DFT results

Formula	Case	Theory	Remark	N-O distance (breaking bond) [Å]	N-O Mayer bond order (breaking bond)	W-O distance (forming bond) [Å]	W-O Mayer bond order (forming bond)
transition state of the gas-phase oxygen transfer WCp2 + N2O → WOCp2 + N2	singlet reaction channel	ωB97X-D3(BJ)	spin-contaminated	1.19	1.54	2.76	0.09